[EAM (force field)] Co4Ni3Cu (P2/m, monoclinic), under uniaxial strain of +1% in the [010] direction: E(ε) − E(0) = 0.656 meV/atom, uniaxial stress (tension positive) = 1.843 GPa
[r2SCAN+D3(BJ)] Cd2Al2O4Se (P-3m1): crystallographic density D_x = 5.798 g/cc, average nearest-neighbor distance = 2.000 Å, unit-cell edge length a = 3.436 Å, c = 11.81 Å, average O-site bond length (first coordination sphere) = 1.908 Å